Computed values

Within PBEsol, orthorhombic Fe2Co3Pt (Cmmm, orthorhombic) is found to have a formation energy of 0.0 eV/atom.

Within PBEsol, SnGeTe2 (Cm) is found to have a formation energy of -0.2 eV/atom.

Within PBE0@PBE, monoclinic In2GeSiO7 (Cm, monoclinic) is found to have a calculated smallest direct gap of 5.033 eV.

half-Heusler TiCoAs (F-43m) (at 5 GPa) was studied in PBEsol, where its lowest optical phonon at the zone centre (negative if imaginary) equals 270.4 cm⁻¹ and its mean electronic relative permittivity equals 18.65.

Within LDA, monoclinic MnI2 (C2/m, monoclinic) (uniaxial [010] strain of +1.6%) is found to have a net magnetic moment of 0.0 μB/atom.

Within r2SCAN+rVV10, orthorhombic Sc2AlN3 (Immm, orthorhombic) (-3% (001) biaxial strain) is found to have a calculated band gap of 0.6 eV.

hexagonal WN (P63/mmc, hexagonal) was studied in PBE, where its density equals 15.96 g/cm³, its mean distance to the nearest neighbour equals 2.180 Å, its lattice constant a equals 2.860 Å, its lattice constant c equals 11.62 Å and its shortest distance from W to another atom equals 2.160 Å. Measurements on WN (phase not stated) find a density of 15940 kg/m³.

Within MACE-MPA-0 (machine-learned potential), tetragonal SrAg2O2 (I41/amd, tetragonal) (remark: doubtful: the cell is unstable against strain in DFT) is found to have an elastic constant C11 of 76.76 GPa, an elastic constant C12 of 31.12 GPa, an elastic constant C13 of 55.63 GPa, an elastic constant C33 of 175.2 GPa and an elastic constant C44 of -43.42 GPa.